Calculated properties

Calculations on Rb2NbI6 (space group Fm-3m) with PBEsol+DMFT yield a long-time d-shell moment in the paramagnet (maximum over sites) of 0.970 μB, a highest instantaneous on-site magnetic moment of the d electrons of 1.753 μB and a quasiparticle mass enhancement of 2.120.
With r2SCAN, we obtain for Zr3Ti3Sn2 (space group P-6m2) a calculated band gap of 0.0 eV.
Calculations on Ni₂PuSi₂ (space group I4/mmm) with r2SCAN yield a N(E) within ~0.4 eV of E_F of 1.032 states/eV per atom, a spin polarisation near the Fermi level of 0.53 % and a largest atomic spin magnetic moment of 4.777 μB.
With rev-vdW-DF2, we obtain for CaSbSe₃ (space group R-3) (in the CaSbS₃ lattice) a m_e* of 0.55 m_e.
With HSE06, we obtain for AlMgCuSe₃ (space group Cm) (in the CuCdAlSe₃ lattice) an average nearest-neighbor distance of 2.437 Å and an average nearest-neighbor distance at the 4-coordinate Mg site of 2.591 Å.
Calculations on HfTa₃O₈ (space group P2/c) with HSE06 (remark: doubtful: it includes the strain energy of another functional's geometry) yield a relative energy vs. I4/mmm ordering of -29.04 meV/atom.
Calculations on Ni₂FeMn₃ (space group P4/mmm) with MACE-MPA-0 (machine-learned potential) yield a C44 of 127.5 GPa and a polycrystalline Poisson's ratio ν (Hill average) of 0.304.
Calculations on Bi₂Sb₂Se₃Te₃ (space group P2/m) with r2SCAN50 yield a calculated band gap of 1.8 eV.
With SevenNet-0 (machine-learned potential), we obtain for Pt₇Ir₂ (space group P-31m) a volume of 15 Å³/atom.
Calculations on Ag₂Co₅Ir (space group Amm2) (-0.5% [001] uniaxial strain) with HSE06 yield a total magnetic moment per atom of 1.4 μ_B/atom.
With PBEsol, we obtain for Co₂MoTi₃Si₃ (space group Amm2) ((001) biaxial strain, ε_∥ = +2%, ε_⊥ = 0) a N(E) within ~0.2 eV of E_F of 0.604 states/eV per atom, an E_strained − E_unstrained of 14.27 meV/atom and a mean in-plane normal stress in the tension-positive convention of 8.151 GPa.
With N12, we obtain for Ga₂In₂SeTe₃ (space group R3m) ((0001) biaxial strain, ε = -1.2%) (remark: doubtful) a N(E) within ~0.2 eV of E_F of 0.350 states/eV per atom.
Calculations on W₆Mo₂Nb₂Ta (space group Cm) ((100) biaxial strain, ε_∥ = -3%, ε_⊥ = 0) with r2SCAN yield a calculated band gap of 0.0 eV.
With rev-vdW-DF2, we obtain for SiH8 (space group I-4m2) (at 1 GPa) (remark: doubtful) a m_e* of 0.73 m_e.
With r2SCAN+rVV10, we obtain for NbAlF₈ (space group Amm2) a volume of 13 Å³/atom.
Calculations on Al₄V₂Y (space group I4/mmm) with PBEsol+DMFT yield a long-time d-shell moment in the paramagnet (maximum over sites) of 0.383 μB, a highest instantaneous on-site magnetic moment of the d electrons of 1.982 μB and a quasiparticle mass enhancement of 1.332.